[transition-state theory on PBEsol with r2SCAN+rVV10's prefactor] isolated Rh adatom on the bare GaAs(110) surface (remark: the same calculation in r2SCAN+rVV10 missed its lab check on barriers; it lies within the top layers, so is no ordinary adatom; the saddle lies beneath the surface): rate constant k_hop(25 °C) per path, second easiest direction = 6.8e-07 s⁻¹, rate constant k_hop(100 °C) per path, second easiest direction = 0.0034 s⁻¹, rate constant k_hop(250 °C) per path, second easiest direction = 54 s⁻¹, rate constant k_hop(400 °C) per path, second easiest direction = 12000 s⁻¹
[HSE06 ΔSCF] amorphous HfO2 film on amorphous In3GaZn2O8, O atom (bonded to 3 Ga at 1.87 to 2.00 Å and 1 Zn at 2.29 Å; 2.5 Å from the defect's centre; 4.9 Å into the amorphous In3GaZn2O8 from the interface) at an O vacancy with added F (charge +1; 2.8 Å into the amorphous In3GaZn2O8 from the interface) in a stack (remark: atoms' shifts narrowly missed their lab check; one small model of the interface): O 1s chemical shift from the average binding energy in the bulk-like region of the amorphous In3GaZn2O8 in the absence of the defect = 1.30 eV
[DFT-HSE06] N on O's site near the interface of amorphous Al2O3 on amorphous InGa3Zn2O8, 1.8 Å into the amorphous Al2O3 from interface 1, at a site bonded to 2 Al + 1 Ga (remark: one site in one model; includes a wider rearrangement of the stack; not converged with the cell's size; this method missed its lab check): +3/+2 CTL referenced to the VBM of amorphous InGa3Zn2O8 = 1.15 eV, conduction band minimum of amorphous InGa3Zn2O8 minus the (+3/+2) charge transition level = 1.71 eV, +3/+2 CTL referenced to the VBM of amorphous Al2O3 = 0.86 eV, conduction band minimum of amorphous Al2O3 minus the (+3/+2) charge transition level = 4.58 eV
[r2SCAN+rVV10] a free-standing (111) film of 10 cation layers cut from polar orthorhombic (Pca21) HfO2, polar axis c, with 1 × (OH⁻ added on the positive face and H⁺ added on the negative face) per 45 Å² cell (remark: not checked against measurements): mean length of the bonds from OH to its 2 coordinating metal ions at the positive polar termination = 2.25 angstrom, average net Bader charge of 2-fold cation-coordinated OH at the positive polar surface = -0.68 e
[LAK on r2SCAN geometries] amorphous indium zinc oxide with an atomic In:Zn ratio of 1:2, O atom (bonded to 4 Zn; 3.65 Å from the defect) at an O vacancy with one H 3.9 Å away (charge -1; as H on metal; the missing O was bonded to 1 In and 3 Zn; the metals nearest to the vacant site are In at 1.7 Å, Zn at 1.8 Å, In at 2.4 Å, In at 2.5 Å and Zn at 3.2 Å) (remark: such values missed their lab check; a learned potential made the glass; it may ionize in a larger cell; metals trap two of the electrons, and in HSE06 such forms are almost never as stable as charge +1; includes a lasting rearrangement of the glass): ¹⁷O NMR quadrupolar coupling parameter C_Q = 1.41 MHz
[r2SCAN with a full core hole] amorphous In-Ga-Zn-O (In:Ga:Zn = 2:2:1), O atom (of a hydroxyl; neighbours Ga at 1.87 Å (which has 4 O), Ga at 2.05 Å (5 O); H at 0.997 Å; 1.0 Å from the defect) at interstitial H (charge +1; as a hydroxyl; nearest metals Ga at 2.2 Å, Ga at 2.5 Å, Ga at 2.7 Å, In at 2.8 Å and Ga at 3.3 Å), smeared by 1 eV, energy axis anchored to the peak position measured for ZnO (remark: not checked against measurements; a learned potential made the glass): O K-edge absorption cross section at the 1st of 3 peaks = 1.04 Mb, O K-edge absorption cross section at the 2nd of 3 peaks = 1.25 Mb, maximum cross-section of the 3rd of 3 peaks in the O K-edge absorption spectrum = 0.85 Mb
[harmonic transition-state theory on optB88-vdW//rev-vdW-DF2] reaction SiI* + H* → HI* + Si* on Si-terminated TaSi2(10-12) precovered with 7.9 Si per nm², 1.53 nm² of surface per periodic cell (remark: the same calculation in rev-vdW-DF2 missed its lab check on clean surfaces' barriers): log10 of the backward rate constant in site⁻¹ s⁻¹ at 300 °C and unit coverages = 12.8
[rev-vdW-DF2//r2SCAN+rVV10] fluorinated monoclinic ZrO2(-111), with 18.0 F per nm², etch step HF(g) → F (on 1 Zr) + H (on 1 O), with the surface's Zr-F and Zr-F formed, and O-Zr and Zr-F parted (HF splitting its H-F bond, starting over Zr and O), 1.33 nm² cell (remark: not checked against measurements; a higher saddle may lie on the way; the saddle covers only a later part of the step; the surface is metastable, as it has a lower form): activation energy from the adsorbed state = 0.99 eV, ETS (relative to separated reactants) = 0.37 eV